Computed values

With DFT-PBEsol, we obtain for Mo3IrAgAl3 (space group P3m1) a K_0 of 165 GPa.
Calculations on Ba₃Mg₂Cu₂P₄ (space group P3̄m1) with PET-MAD-S 1.6 (machine-learned potential) yield a K_0 of 56 GPa.
Calculations on CaMgSe₂ (space group R3̄m) with PET-OMat-S+D3(BJ) (machine-learned potential) yield a K_0 of 58 GPa.
Calculations on PbSiGe₂ (space group C2/m) with DFT (LDA) yield a K_0 of 62 GPa.
Calculations on CsAcO₂ (space group P6₃/mmc) with DFT-PBEsol yield a K_0 of 64 GPa.
Calculations on Ga₃Al₄P₆Bi (space group R3m) with PET-MAD-S 1.6 (machine-learned potential) yield a K_0 of 73 GPa.
Calculations on V₄CP₂N (space group P3̄m1) with PET-OMat-S (machine-learned potential) yield a K_0 of 209 GPa.
With DFT-HSE06, we obtain for FeAlGe (space group P4/nmm) a K_0 of 150 GPa.
With PET-OMat-S (machine-learned potential), we obtain for BaY₂Si₆ (space group R3̄m) a K_0 of 65 GPa.
With DFT-r2SCAN, we obtain for EuLaPt2Zn2 (space group P-3m1) a K_0 of 77 GPa.
With DFT-PBEsol, we obtain for Na₃AgCl₃Br (space group Pm3̄m) a K_0 of 31 GPa.
Calculations on SrCu₂ (space group P6/mmm) with DFT (LDA) yield a K_0 of 61 GPa.
With DFT-PBEsol, we obtain for CsK₂Br₃ (space group P3̄m1) a K_0 of 14 GPa.
Calculations on PbWF₆ (space group R3̄) with DFT-PBEsol yield a K_0 of 6 GPa.
Calculations on AgBi₃Se₆ (space group P1̄) with DFT-PBEsol yield a K_0 of 37 GPa.
With MACE-MPA-0 (machine-learned potential), we obtain for Ti₂TaW₂N₅ (space group P3m1) a K_0 of 358 GPa.